Simulation summary

Formula, Symmetry, Case, Functional, Remark, Result
LiNdSn2O6, Pmc21, -, HSE06, 4f levels left out, calculated least direct gap 4.06 eV
Ti3GeO8, C222, "neutral O vacancy (V_O), O-rich", HSE06, -, defect formation energy 4.44 eV
U8NbSb8Te7, I4mm, -, r2SCAN+rVV10, -, volume 28.7 Å³/atom
Li2BaAs, Pmmn, (011) surface, r2SCAN+rVV10, -, ionization energy 2.33 eV